Compound; Symmetry; Case; Theory; Remark; Result
H/Si(111) (initially one H atop each surface Si) with 0.9 × 10¹⁴ cm⁻² of the H replaced by I; -; recoil ejection of I from the surface, 1.15 nm² slab at 0 K, outermost I launched along the outward normal, 1 bond to substrate Si; PBEsol on r2SCAN geometries; the same calculation in r2SCAN missed its lab check on differences between elements' cohesive energies; energy to remove a neutral I atom to infinity without relaxation 3.34 eV
diffusion of subsurface H toward the Si/Ti-terminated TiSi(210) surface; -; axes b < c < a, 1.0 H atoms/nm², from its most stable site 2.15 to 4.3 Å deep to that up to 2.15 Å deep, no tunneling; RPBE + harmonic transition-state theory on rescaled rev-vdW-DF2 geometries and vibrations; not checked against measurements; "common logarithm of the first-order rate constant (s⁻¹) at 200 °C 6.1; common logarithm of the first-order rate constant (s⁻¹) at 300 °C 7.4; common logarithm of the first-order rate constant (s⁻¹) at 400 °C 8.2"
In-Ga-Zn oxide (amorphous, 4:1:1 metal atomic ratio); -; In atom (bonded to 6 O at 2.07 to 2.27 Å), melt-quench model no. 7, without defects; DFT-r2SCAN; "such values missed their lab check, which had only other elements; a learned potential made the glass"; "quadrupole coupling constant C_Q of ¹¹⁵In -225 MHz; ηQ 0.79"
amorphous InGaO_x (In/Ga = 2/1); -; O atom (bonded to 4 In at 2.17 to 2.22 Å), melt-quench model no. 5, without defects; HSE06 on r2SCAN geometries; "such values missed their lab check; a learned potential made the glass; the sign means little, as η is near 1"; ¹⁷O quadrupolar coupling constant C_Q -1.15 MHz
amorphous InZnO_x (In/Zn = 1/1); -; O atom (bonded to 1 In and 3 Zn at 1.93 to 2.29 Å), melt-quench model no. 5, without defects; HSE06 on r2SCAN geometries; "such values missed their lab check; a learned potential made the glass"; ¹⁷O quadrupolar coupling constant C_Q -2.77 MHz
4H-SiC; P63mc; N on C's site next to a vacancy of Si, on the hexagonal site of C and the quasi-cubic site of Si, net spin 1 μB at charge -2 and 0 μB at charge -3; DD-r2SCAN; such values missed their lab check; 0 K emission peak width (FWHM) for capture of a VBM hole by the -3 charge state 0.40 eV
amorphous InZnO_x (In/Zn = 5/1); -; "In atom (bonded to 6 O; 3.26 Å from the defect) at interstitial H (charge -1; as a hydroxyl; nearest metals Zn at 2.5 Å, In at 2.6 Å, In at 2.9 Å, In at 2.9 Å and In at 3.0 Å)"; LAK on r2SCAN geometries; "such values missed their lab check, which had only other elements; a learned potential made the glass; it may ionize in a larger cell; metals trap two of the electrons, and in HSE06 such forms are almost never as stable as charge +1"; quadrupole coupling constant C_Q of ¹¹⁵In -291 MHz
the reaction Rh(cod)(Cp)* → Rh(cod)* + (Cp)* on Rh(111) precovered with 5.7 NH per nm²; -; 1.57 nm² cell, cod: 1,5-cyclooctadiene; r2SCAN+rVV10//rev-vdW-DF2; "the same calculation in rev-vdW-DF2 missed its lab check on clean surfaces' barriers; the barrier may be too high, as the path starts above the reactants' lowest state; a lower path may have been missed; the slab's lower magnetic state isn't used"; "activation energy (Ea) relative to the adsorbed reactant state 2.33 eV; apparent activation barrier, referenced to the gas-phase reactant 1.06 eV"
In-Ga-Zn oxide (amorphous, 1:4:1 metal atomic ratio); -; O atom (neighbours Ga at 1.85 Å (which has 4 O), Ga at 2.01 Å (5 O), In at 2.04 Å (6 O)), defect-free, melt-quenched sample 7, broadened by 1 eV, energy scale aligned to the experimental peak of ZnO; r2SCAN with a full core hole; "not checked against measurements; a learned potential made the glass"; "absolute height of the 1st of 2 peaks in the oxygen K-edge absorption spectrum 0.96 Mb; σ_peak (O K-edge, 2nd of 2 peaks) 0.92 Mb"
aqueous conversion of [Zr(C9H6NO)(OH)(H2O)4]²⁺ (distorted pentagonal bipyramidal, singlet, ligand bound by 1 phenolic O and 1 ring N) to [Zr(C9H7NO)(OH)2(H2O)3]²⁺ (octahedral, singlet, ligand bound by 1 phenolic O, protonated at ring N); -; "balanced by liquid water; ligand, in any protonation state: 8-hydroxyquinolinate"; PBE0-D3(BJ)/SMD//B3LYP-D4 with no outer waters; not checked against measurements; standard Gibbs free energy change at 25 °C -6.8 kJ mol⁻¹
h-BN; P63/mmc; O on N's site next to O on N's site, at the measured lattice, charge -1, spin 1/2, about C1 symmetry, nucleus: B with 1 O at 1.41 Å, 1 N at 1.58 Å and 1 B at 1.63 Å, with the most spin; DFT-HSE06; in a test radical the isotropic part was over 25% off the all-electron value; "isotropic ¹¹B hyperfine coupling constant 18.7 MHz; ¹¹B anisotropic hyperfine constant b (A∥ = a + 2b) 21.1 MHz"
wurtzite AlN; -; Ti-Ge pair (Ti_Al–Ge_Al), charge -2, atom: Ti with 4 N at 1.89 to 2.33 Å and 1 Ge at 2.40 Å, part of the defect; DFT-r2SCAN; -; ground-state q_Bader(Ti) 1.59 e
Mo2N; #141; interstitial Fe diffusion; optB86b-vdW on r2SCAN geometries; "not checked against measurements; the host's order may not be its lowest; the perfect host can distort, which makes this less sure"; "3D migration barrier 1.21 eV; solution energy at the highest saddle point, relative to bulk Fe 4.21 eV"
gaseous PhEt; -; name: ethylbenzene; binary-encounter-Bethe (BEB) theory on G0W0 levels//ωB97X-D3(BJ); not checked against measurements; "electron collisional ionisation rate coefficient in a Maxwellian plasma with kT_e = 2 eV 6.2e-16 m³/s; electron collisional ionisation rate coefficient in a Maxwellian plasma with kT_e = 3 eV 4.6e-15 m³/s; electron collisional ionisation rate coefficient in a Maxwellian plasma with kT_e = 5 eV 2.8e-14 m³/s; electron collisional ionisation rate coefficient in a Maxwellian plasma with kT_e = 10 eV 1.4e-13 m³/s"
bare monoclinic HfO2(001); -; "surface Hf atom (bonded to 6 O; 0.8 Å below the adsorbate-free surface's top heavy atom) beside intact adsorbed iPrOH, coverage 0.95 per nm²"; r2SCAN ΔSCF on r2SCAN+rVV10 geometries; "its lab check passed, but had no case like this; the surface is metastable, as it has a lower form; at best metastable, as a reacted form is lower; a bond of the surface opens; less sure for a transition metal in a compound"; "Hf 4f7/2 core-level shift with respect to the substrate line -0.19 eV; initial-state contribution to the Hf 4f7/2 core-level shift relative to the substrate peak -0.34 eV; final-state term of ΔEB(Hf 4f7/2) relative to the substrate peak 0.15 eV"
surface-hydroxylated bixbyite-structured Y2O3(111) bearing 3.1 bridge-bonded OH per nm²; -; "O atom (in C2H3O2; bonded to C, and to Y of the surface) of reacted acetic acid (split into C2H3O2 (on Y) and H (on O)), coverage 0.52 × 10¹⁴ cm⁻²"; PBEsol ΔSCF on r2SCAN+rVV10 geometries; "its lab check passed, but had no case like this; other products may be lower"; "BE(O 1s) relative to E_vac of the surface prior to adsorption (single-line experimental calibration) 536.10 eV; O 1s core-level shift with respect to the substrate line 2.95 eV"
(101) surface of α-cristobalite SiO2 bearing 2.4 trimethylsiloxy and 2.4 OH groups per square nanometer; -; "C atom (in C10H10Ni; bonded to H and 2 C, and to C of the surface) of reacted NiCp2 (turned into C11H13Ni (with CH3 from the slab, on Si)), coverage 0.61 × 10¹⁴ cm⁻²"; HSE06 ΔSCF on r2SCAN+rVV10 geometries; "its lab check passed, but had no case like this; one of several forms of this termination; other products may be lower"; BE(C 1s) relative to E_vac of the surface prior to adsorption (single-line experimental calibration) 289.57 eV
Ta2AlC; P63/mmc; interstitial Pt; PBEsol on r2SCAN geometries; not checked against measurements; solution energy of Pt relative to bulk Pt -0.11 eV
alpha-Al2O3; -; Zr-for-Al substitution, electrically neutral, paramagnetic with 1 unpaired e⁻; DFT-HSE06; -; "d(Zr–O) for the 4th nearest O atom 2.17 Å; bond-stretching force constant k between Zr and its 4th closest O atom 7.6 eV/Å²; d(Zr–O) for the 5th nearest O atom 2.18 Å; bond-stretching force constant k between Zr and its 5th closest O atom 4.5 eV/Å²; d(Zr–O) for the 6th nearest O atom 2.19 Å; bond-stretching force constant k between Zr and its 6th closest O atom 6.5 eV/Å²"
tetragonal (P42/nmc) phase of HfO2 doped with Y on 6.25% of cation sites, with 1.56% of the O sites vacant for charge compensation; -; epitaxially strained to the (111) plane of the polar phase at +3% biaxial strain, in its own lowest-energy orientation, single Hf30Y2O63 SQS; DFT-PBEsol; "not checked against measurements; the tetragonal cell is distorted, and is tetragonal only on average"; theoretical bandgap (counting any defect levels) 4.23 eV
splitting of surface-bound C2H4 into 2 surface-bound CH2 fragments on aluminum-terminated Ni2Al3(10-11); -; -; r2SCAN+rVV10//rev-vdW-DF2; the same calculation in rev-vdW-DF2 missed its lab check; "activation energy (Ea) relative to the adsorbed reactant state 1.78 eV; apparent activation barrier, referenced to the gas-phase reactant 0.01 eV"
the aqueous cleavage of the Ge-Ge bond of GeH(GeH3)2-GeH3 (a cluster model of germanium) by OH⁻ with N(CH3)4⁺; -; 3 further explicit waters, etchant at 1 mol/L, its parts already together, direct path with no adduct; r2SCAN-D4/SMD//B3LYP-D4; "this method missed its lab check; ωB97M-V's barriers for Ge and SiGe are far above those from measured etch rates"; "ΔG‡ at 25 °C (maximum rise in G from the reactants or any prior minimum) 96.0 kJ mol⁻¹; log10 of the pseudo-first-order Eyring rate constant per bond in s⁻¹ at 25 °C and 1 mol/L preassociated etchant -4.0"
Al/Ru-terminated RuAl(110) surface with adsorbed Ru(CH3NC(CH3)NCH2); -; -; r2SCAN+rVV10//rev-vdW-DF2; "the same calculation in rev-vdW-DF2 missed its lab check; the slab's lower magnetic state isn't used"; formation energy referenced to solid Ru and gas-phase CH4, NH3 and H2 4.84 eV
anatase TiO2 (I41/amd) with W/(W+Ti) = 3.12% (9.1×10²⁰ cm⁻³); -; regularly spaced neutral dopants, constrained to the pristine r2SCAN cell, no SO coupling; TASK on r2SCAN geometries; not checked against measurements; "mean position of the majority-spin W d resonance in the conduction band with respect to the valence band top 3.82 eV; bottom of the majority-spin W d level in the conduction band, above the valence band edge 3.78 eV; top of the W d level in the majority-spin channel of the conduction band above the valence band maximum 3.86 eV; occupation of the majority-spin W d level in the conduction band 0.0 %; W contribution to the W d level in the conduction band, majority-spin channel 30 %"